Simulation summary

formula	space group	system	functional	remark	result
LaO6Y3	Pm	-	PBE0	-	computed smallest direct gap 6.221 eV
BiCs3	Fm-3m	-	DFT (PBEsol)	-	Poisson's ratio (Hill average) 0.292
AsBr2KSn2	P-6m2	+1.2% [0001]/[11-20] shear strain	DFT (PBEsol)	-	energy relative to the unstrained cell 0.242 meV/atom; shear stress 0.227 GPa
Ba3O9TaTi2	P4/mmm	-	DFT (PBE)	doubtful	density of states within about 0.4 eV of the Fermi level 0.196 states/eV per atom